Crystal; Symmetry; Method; Remark; Result; experiment
trigonal lithium zirconium nitride (Li2ZrN2); P-3m1; SevenNet-l3i5+D3(BJ) (machine-learned potential); -; lowest optical phonon at the zone centre (negative if imaginary) 248.7 cm⁻¹; -
NbC; P-6m2; SCAN; doubtful: it includes the strain energy of another functional's geometry; formation energy -0.20 eV/atom; NbC (B1, Fm-3m): formation enthalpy -33.7 kcal/mol, or -0.731 eV/atom (298 K)